Computed values

formula & system & functional & remark & result \\
\hline
InGaZnO4 with an amorphous structure & O atom (bonded to 3 Ga at 1.87 to 2.05 Å), no defects, quench #3 & r²SCAN with semicore states & such values missed their lab check; a learned potential made the glass & C_Q (e²qQ/h) of ¹⁷O 4.72 MHz \\
Ga-Zn-O in the amorphous phase (Ga:Zn at. ratio 2:1) & O atom (bonded to 2 Ga and 1 Zn; 2.89 Å from the defect) at an O vacancy (charge 0; the missing O was bonded to 3 Ga; nearest metals Ga at 1.4 Å, Ga at 1.6 Å, Ga at 2.3 Å, Ga at 3.4 Å and Zn at 3.4 Å) & LAK on r²SCAN geometries & such values missed their lab check; a learned potential made the glass & C_Q (e²qQ/h) of ¹⁷O 5.21 MHz \\
amorphous indium gallium zinc oxide with an atomic ratio of In:Ga:Zn = 1:2:1 & O atom (bonded to 2 Ga and 1 Zn; 2.47 Å from the defect) at an O vacancy holding one H (charge -1; as H on metal; the missing O was bonded to 1 In, 2 Ga and 1 Zn; nearest metals Ga at 1.6 Å, In at 1.8 Å, Ga at 2.1 Å, Zn at 2.6 Å and Zn at 3.6 Å) & r2SCAN & such values missed their lab check; a learned potential made the glass; metals trap two of the electrons, and in HSE06 such forms are almost never as stable as charge +1 & C_Q (e²qQ/h) of ¹⁷O 5.00 MHz; EFG tensor asymmetry 0.45 \\
amorphous indium gallium zinc oxide with an atomic ratio of In:Ga:Zn = 10:1:1 & O atom (bonded to 4 In; 3.41 Å from the defect) at interstitial H (charge -1; as a hydroxyl; nearest metals Zn at 2.5 Å, In at 2.6 Å, In at 2.6 Å, In at 3.0 Å and In at 3.3 Å) & HSE06 on r²SCAN geometries & such values missed their lab check; a learned potential made the glass; it may ionize in a larger cell; metals trap two of the electrons, and in HSE06 such forms are almost never as stable as charge +1 & C_Q (e²qQ/h) of ¹⁷O -1.97 MHz \\